Computed values

Sr₂IrCu (space group R3m, #160)
functional: Ziman's formula (on r2SCAN's electron-phonon coupling, with PBEsol's spin-orbit correction)
d ln ρ_e-ph/dT at T = 300 K (r2SCAN, SOC-corrected where applicable): 0.349 % per K

CaAuIn₂ (space group Cmcm, #63)
functional: Ziman's formula (on r2SCAN's electron-phonon coupling, with PBEsol's spin-orbit correction)
d ln ρ_e-ph/dT at T = 300 K (r2SCAN, SOC-corrected where applicable): 0.346 % per K

alpha-Ta2C (space group P-3m1)
functional: Ziman's formula (on r2SCAN's electron-phonon coupling, with PBEsol's spin-orbit correction)
d ln ρ_e-ph/dT at T = 300 K (r2SCAN, SOC-corrected where applicable): 0.411 % per K

Hf₂Ti₃N₄ (space group P3̄m1, #164)
functional: Ziman's formula (on r2SCAN's electron-phonon coupling, with PBEsol's spin-orbit correction)
d ln ρ_e-ph/dT at T = 300 K (r2SCAN, SOC-corrected where applicable): 0.427 % per K

Rh₅Sn (space group Cmmm, #65)
functional: Ziman's formula (on r2SCAN's electron-phonon coupling, with PBEsol's spin-orbit correction)
d ln ρ_e-ph/dT at T = 300 K (r2SCAN, SOC-corrected where applicable): 0.364 % per K

ζ-Ta₄C₃ (space group R3̄m, #166)
functional: Ziman's formula (on r2SCAN's electron-phonon coupling, with PBEsol's spin-orbit correction)
d ln ρ_e-ph/dT at T = 300 K (r2SCAN, SOC-corrected where applicable): 0.418 % per K

alpha-Ta5Si3 (space group I4/mcm)
functional: Ziman's formula (on r2SCAN's electron-phonon coupling, with PBEsol's spin-orbit correction)
d ln ρ_e-ph/dT at T = 300 K (r2SCAN, SOC-corrected where applicable): 0.373 % per K

WMoC2 (space group Pmm2)
functional: Ziman's formula (on r2SCAN's electron-phonon coupling, with PBEsol's spin-orbit correction)
d ln ρ_e-ph/dT at T = 300 K (r2SCAN, SOC-corrected where applicable): 0.535 % per K

CaZr₂Ir₂ (space group I4/mmm, #139)
functional: Ziman's formula (on r2SCAN's electron-phonon coupling, with PBEsol's spin-orbit correction)
d ln ρ_e-ph/dT at T = 300 K (r2SCAN, SOC-corrected where applicable): 0.353 % per K

ScHf2N3 (space group P-3m1)
functional: Ziman's formula (on r2SCAN's electron-phonon coupling, with PBEsol's spin-orbit correction)
d ln ρ_e-ph/dT at T = 300 K (r2SCAN, SOC-corrected where applicable): 0.436 % per K

Nb₅W₃ (space group Im3̄m, #229), spin-orbit: if heavy
functional: Ziman's formula (on r2SCAN's electron-phonon coupling, with PBEsol's spin-orbit correction)
d ln ρ_e-ph/dT at T = 300 K (r2SCAN, SOC-corrected where applicable): 0.367 % per K

IrO3 (space group R-3c)
functional: Ziman's formula (on r2SCAN's electron-phonon coupling, with PBEsol's spin-orbit correction)
d ln ρ_e-ph/dT at T = 300 K (r2SCAN, SOC-corrected where applicable): 0.484 % per K

Ir₅Pt (space group P4/mmm, #123)
functional: Ziman's formula (on r2SCAN's electron-phonon coupling, with PBEsol's spin-orbit correction)
d ln ρ_e-ph/dT at T = 300 K (r2SCAN, SOC-corrected where applicable): 0.359 % per K

Sc₃SbTe₂ (space group R3̄m, #166), spin-orbit: if heavy
functional: Ziman's formula (on r2SCAN's electron-phonon coupling, with PBEsol's spin-orbit correction)
d ln ρ_e-ph/dT at T = 300 K (r2SCAN, SOC-corrected where applicable): 0.363 % per K

Pd₂PtAg (space group Cmmm, #65)
functional: Ziman's formula (on r2SCAN's electron-phonon coupling, with PBEsol's spin-orbit correction)
d ln ρ_e-ph/dT at T = 300 K (r2SCAN, SOC-corrected where applicable): 0.351 % per K

Ta₆W₅Ru (space group Immm, #71)
functional: Ziman's formula (on r2SCAN's electron-phonon coupling, with PBEsol's spin-orbit correction)
d ln ρ_e-ph/dT at T = 300 K (r2SCAN, SOC-corrected where applicable): 0.364 % per K

CaPtAl (space group Pnma, #62)
functional: Ziman's formula (on r2SCAN's electron-phonon coupling, with PBEsol's spin-orbit correction)
d ln ρ_e-ph/dT at T = 300 K (r2SCAN, SOC-corrected where applicable): 0.362 % per K

LaHgAl (space group C2/m, #12)
functional: Ziman's formula (on r2SCAN's electron-phonon coupling, with PBEsol's spin-orbit correction)
d ln ρ_e-ph/dT at T = 300 K (r2SCAN, SOC-corrected where applicable): 0.352 % per K

GaHf₃N₂ (space group P6₃/mmc, #194)
functional: Ziman's formula (on r2SCAN's electron-phonon coupling, with PBEsol's spin-orbit correction)
d ln ρ_e-ph/dT at T = 300 K (r2SCAN, SOC-corrected where applicable): 0.397 % per K

YTa₂Ga₄ (space group I4/mmm, #139)
functional: Ziman's formula (on r2SCAN's electron-phonon coupling, with PBEsol's spin-orbit correction)
d ln ρ_e-ph/dT at T = 300 K (r2SCAN, SOC-corrected where applicable): 0.356 % per K

Ti3Ta2C4 (space group C2/m), spin-orbit: if heavy
functional: Ziman's formula (on r2SCAN's electron-phonon coupling, with PBEsol's spin-orbit correction)
d ln ρ_e-ph/dT at T = 300 K (r2SCAN, SOC-corrected where applicable): 0.465 % per K

HfZrMo₄ (space group F4̄3m, #216)
functional: Ziman's formula (on r2SCAN's electron-phonon coupling, with PBEsol's spin-orbit correction)
d ln ρ_e-ph/dT at T = 300 K (r2SCAN, SOC-corrected where applicable): 0.371 % per K

TlSn₄Se₈ (space group R3̄m, #166)
functional: Ziman's formula (on r2SCAN's electron-phonon coupling, with PBEsol's spin-orbit correction)
d ln ρ_e-ph/dT at T = 300 K (r2SCAN, SOC-corrected where applicable): 0.347 % per K

Ta₂NbB₂ (space group P4/mbm, #127)
functional: Ziman's formula (on r2SCAN's electron-phonon coupling, with PBEsol's spin-orbit correction)
d ln ρ_e-ph/dT at T = 300 K (r2SCAN, SOC-corrected where applicable): 0.422 % per K